Computed values

According to DFT-HSE06, missing O atom near the interface of a GeO₂ film on Ge(111) (d = 3.6 Å from interface 1 into a-GeO₂, local coordination 2 × Ge) (remark: one site in one model; shallow levels aren't counted) has a stable defect charge state q from VBM to CBM of Ge of 0.00 e.

At the DFT-r2SCAN level, the Ge_2O≡Ge• dangling bond with added SH, near the HfO₂/Ge(001) interface (in the germanium layer, 0.3 Å away from interface 2 with HfO₂, bottom (001) face) (remark: one site in one model; shallow levels aren't counted; a lower structure may be missing; a nearby site is lower; a lower state of another sort isn't counted) shows a stable defect charge state q from VBM to CBM of Ge of 0.00 e.

At the DFT-r2SCAN level, interstitial H near the Ge(001)/Al₂O₃ interface (2.2 Å into the amorphous Al2O3 from interface 2, the lower (001) face of Ge against Al2O3, bonded to 1 O at charge +1, bonded to 1 O at charge -1) (remark: one site in one model; shallow levels aren't counted) shows a stable defect charge state q from VBM to CBM of Ge of 1 e.